Crystal	System	Method	Remark	Result
SiHI on Co/Si-terminated CoSi(100)	-	rev-vdW-DF2	a bond is so stretched that an adsorbate may be little more than its pieces	shortest adsorbate-to-substrate Si–Co bond distance 2.32 angstrom; nearest-neighbour distance from adsorbate Si to surface Si 2.54 angstrom; shortest adsorbate-to-substrate H–Co bond distance 1.55 angstrom; shortest adsorbate-to-substrate I–Co bond distance 2.57 angstrom; d_Si–I of the adsorbed species 2.88 angstrom
Co(0001) with adsorbed SiH3 and no other surface species or termination layer	molecular adsorption, coverage 1.19 nm⁻²	rev-vdW-DF2	-	shortest Si(adsorbate)-Co(surface) bond length 2.23 angstrom
SiCl3 adsorbed on Co/Si-terminated CoSi2(110)	-	rev-vdW-DF2	-	shortest adsorbate-to-substrate Si–Co bond distance 2.22 angstrom; largest Cl-Si bond length inside the adsorbate 2.15 angstrom